First-principles data

Compound & Space group & Case & Theory & Remark & Result & experimental value \\
\hline
CoTe & P63/mmc & (10-10) surface, 13.3 Å film & DFT-PBE & doubtful: it includes the strain energy of another functional's geometry & γ$_{surf}$ 0.85 J m-2 & - \\
γ-GaSe & R3m & sheet, 1 layer & rev-vdW-DF2 & - & CBM depth below vacuum 4.03 eV & GaSe (phase not stated): electron affinity 3.35 eV \\